Calculated properties

We ran r2SCAN ΔSCF on r2SCAN+rVV10 geometries on a Cl atom (in ClSi; bonded to Si, and to Hf of the surface) of reacted SiCl2 (split into ClSi (on Hf and O) and Cl (on Hf)) on (-111)-oriented monoclinic HfO2 after surface hydroxylation (2.3 × 10¹⁴ terminal and 2.3 × 10¹⁴ bridging OH groups/cm²) (adsorbate coverage of 0.76 per nm²) (remark: its lab check passed, but had no case like this; other products may be lower) and found that its chlorine 2p3/2 ionisation energy referred to the adsorbate-free surface's vacuum level after calibration against a single measured line is 204.28 eV.
We ran RPBE ΔSCF on r2SCAN+rVV10 geometries on a Cl atom (bonded to 3 Ir of the surface; one of 2 alike) of reacted Cl2 (split into 2 × Cl (on Ir)) on bare Ir(111) (coverage 0.98 per nm²) (remark: other products may be lower) and found that its Fermi-referenced Cl 2p3/2 XPS binding energy calibrated to a single measured peak is 198.88 eV.
When a Cl atom (in CH4Cl2HfN; bonded to Hf; one of 2 alike) of the adsorbed product of the step O-HfCl3* + MeNH2 → O-HfCl2(NHMe)* + HCl (earlier: HfCl4 binds at O-H and loses Cl as HCl) on α-cristobalite SiO2 (101) with silanol number α_OH = 4.9 nm⁻² (single silanols) (adsorbate coverage of 0.61 per nm²) is calculated with HSE06 ΔSCF on r2SCAN+rVV10 geometries (remark: its lab check passed, but had no case like this; the product may have lower forms), the chlorine 2p3/2 ionisation energy referred to the adsorbate-free surface's vacuum level after calibration against a single measured line is 204.74 eV.
We ran PBEsol ΔSCF on r2SCAN+rVV10 geometries on a Cl atom (bonded to B, and to Ru of the surface; one of 2 alike) of intact adsorbed BCl3 on bare RuAl(110) (coverage 1.00 per nm²) (remark: its lab check passed, but had no case like this; at best metastable, as a reacted form is lower) and found that its Fermi-referenced Cl 2p3/2 XPS binding energy calibrated to a single measured peak is 200.66 eV.
We ran HSE06 ΔSCF on r2SCAN+rVV10 geometries on a Cl atom (bonded to Al of the surface) of reacted NbCl5 (split into Cl4Nb (on Al and O) and Cl (on Al)) on bare α-Al2O3(0001) (coverage 0.73 per nm²) (remark: its lab check passed, but had no case like this; other products may be lower) and found that its chlorine 2p3/2 ionisation energy referred to the adsorbate-free surface's vacuum level after calibration against a single measured line is 202.93 eV.
When a Cl atom (bonded to Si of the surface) of reacted SiMe3Cl (split into C3H8Si (on N and Si), H (on N) and Cl (on Si)) on pristine β-Si3N4(0001) (adsorbate coverage of 0.67 per nm²) is calculated with HSE06 ΔSCF on r2SCAN+rVV10 geometries (remark: its lab check passed, but had no case like this; the surface is metastable, as it has a lower form; other products may be lower), the chlorine 2p3/2 ionisation energy referred to the adsorbate-free surface's vacuum level after calibration against a single measured line is 204.74 eV.
When a Cl atom (bonded to Mo) of intact adsorbed MoCl5 on bare Cu(111) (coverage 1.14 per nm²) is calculated with r2SCAN ΔSCF on r2SCAN+rVV10 geometries (remark: its lab check passed, but had no case like this; a charge-transfer final state, so the main line may lie higher; may include a change of magnetic state), the Fermi-referenced Cl 2p3/2 XPS binding energy calibrated to a single measured peak is 197.23 eV.
When a Cl atom (bonded to Ru of the surface) of reacted SOCl2 (split into OS (on Ru) and 2 × Cl (on Ru)) on 0.25 ML O(hcp)/Ru(0001)-(2×2) (adsorbate coverage of 0.99 per nm²) is calculated with PBEsol ΔSCF on r2SCAN+rVV10 geometries (remark: other products may be lower), the Fermi-referenced Cl 2p3/2 XPS binding energy calibrated to a single measured peak is 197.15 eV.
We ran HSE06 ΔSCF on r2SCAN+rVV10 geometries on a Cl atom (bonded to Zr of the surface) of reacted Si2Cl6 (split into Cl4Si2 (on O and Zr) and 2 × Cl (on Zr)) on ZrO2(-111) (monoclinic, clean surface) (adsorbate coverage of 0.75 per nm²) (remark: its lab check passed, but had no case like this; other products may be lower) and found that its chlorine 2p3/2 ionisation energy referred to the adsorbate-free surface's vacuum level after calibration against a single measured line is 203.02 eV.
When a surface Cl atom (bonded to Zr of the adsorbate; 0.2 Å above the adsorbate-free surface's top heavy atom) beside reacted Zr(NMe2)4 (split into C6H18ClN3Zr (with Cl from the slab, with no bond to the surface) and C2H6N (on Si)) on Si(100)-(2×1) with two Cl atoms per dimer, one at each end (adsorbate coverage of 0.85 per nm²) is calculated with r2SCAN ΔSCF on r2SCAN+rVV10 geometries (remark: its lab check passed, but had no case like this; other products may be lower), the chlorine 2p3/2 ionisation energy referred to the adsorbate-free surface's vacuum level after calibration against a single measured line is 203.31 eV.
When a Cl atom (bonded to Ti) of intact adsorbed TiCl4 on bare, unpassivated NiSi(010) (space group No. 62, Pnma setting, b shortest) (adsorbate coverage of 0.89 per nm²) is calculated with PBEsol ΔSCF on r2SCAN+rVV10 geometries (remark: its lab check passed, but had no case like this; the thin slab distorts; the surface is metastable, as it has a lower form; may be in another magnetic state; at best metastable, as a reacted form is lower), the Fermi-referenced Cl 2p3/2 XPS binding energy calibrated to a single measured peak is 198.31 eV.
We ran r2SCAN ΔSCF on r2SCAN+rVV10 geometries on a Cl atom (in ClMoO2; bonded to Mo) of the adsorbed product of the step O-H* + MoO2Cl2 → O-MoO2Cl* + HCl on AlN(10-10) fully covered with Al-OH and N-H groups (one OH per top Al, one H per top N) (adsorbate coverage of 1.08 per nm²) (remark: its lab check passed, but had no case like this; the surface is metastable, as it has a lower form; the product may have lower forms) and found that its chlorine 2p3/2 ionisation energy referred to the adsorbate-free surface's vacuum level after calibration against a single measured line is 203.93 eV.